Simulation summary

Crystal; Symmetry; Case; Method; Remark; Result
hydroxylated monoclinic ZrO2(001), with 7.5 bridging OH per nm²; -; "band of the bend of OH bonded to two Zr (the 3rd highest in wavenumber of 3 such; 2 modes per cell) at the reacting site before the step O-H* + HfCl4 → O-HfCl3* + HCl, 1.1 nm² cell"; r2SCAN+rVV10; "such values missed their lab check in r2SCAN+rVV10; less sure, as it couples to atoms that were held"; intensity-weighted average harmonic wavenumber 591 cm^-1
an O vacancy in amorphous In-Ga-Zn oxide (In:Ga:Zn = 5:1:3); -; 168-atom sample no. 2, Fermi level at the conduction band minimum, against ½O2; HISS; "a learned potential made the glass; not checked against measurements"; ΔE_f of the most stable configuration among the sites, q = +2 1.91 eV
hexagonal Ru; P63/mmc; (11-22)[-1-123] shear loading, all other σ_ij = 0; r2SCAN; past the first instability in r2SCAN; "d_min(Ru–Ru) at peak stress (neighbor pairs of the unstrained lattice) 2.59 angstrom; d_max(Ru–Ru) at peak stress over the neighbour pairs of the undeformed lattice 2.87 angstrom"
reaction SiCH3* → CH3* + Si* on Si-terminated TaSi2(10-12) precovered with 11.8 Si per nm²; -; simulation cell of 1.53 nm² in the surface plane; optB88-vdW//rev-vdW-DF2; "not checked against measurements; the surface itself rearranges"; reaction energy E_rxn, non-interacting separate adsorbates -0.52 eV
clean Ir(111); -; "band of the skeletal bend at CH bonded to two C and Pt (mixed with the skeletal bend at C bonded to three C; the higher in wavenumber of 2 such; one mode per cell) at the reacting site after the step Pt(MeCp)Me3 → Pt(MeCp)Me2* + Me*, lateral cell size 1.0 nm²"; PBEsol; "not checked against measurements; other bonds also changed, which the equation doesn't show; the product may have lower forms"; per-cell infrared absorption intensity for light polarized normal to the surface 2.0 km/mol
amorphous La2O3; -; one He atom, at one cell's lowest site, centred 2.68 Å from the nearest atom of the undisturbed glass, closest contact He to O 2.75 Å; r2SCAN+rVV10; "not checked against measurements; a learned potential made the glass"; "gas insertion energy E_ins (w.r.t. the free gas, negative for binding) 0.12 eV; zero-point vibrational energy (ZPVE) correction to the solution energy 0.04 eV"
Ta-O scission by HOAc (aqueous, Ta2O5 modeled as the cluster TaO(OH)2-OTaO(OH)2); -; 3 extra explicit H2O, [etchant] = 1 M, incoming ligand coordinates to the metal first; r2SCAN-D4/SMD//B3LYP-D4; "this method missed its lab check; includes the metal's uptake of water; the metal may hold too few waters; forms with a further bridge, which can be much lower, were left out"; "Gibbs free energy of the reactant complex relative to the separated reactants at 25 °C -76.4 kJ/mol; Gibbs free energy of the third intermediate (bond intact, new non-water ligand on the metal) relative to the separated reactants at 25 °C -57.7 kJ/mol"
GaF3(01-12) surface at a six-coordinate site; -; reaction GaBr2* + F* → Ga vacancy + GaFBr2(g) at a top Ga atom (originally bonded to 6 F), lateral cell area of 2.01 nm²; RPBE//r2SCAN+rVV10; "not checked against measurements; a state may be metastable"; E_des(etch product) 0.84 eV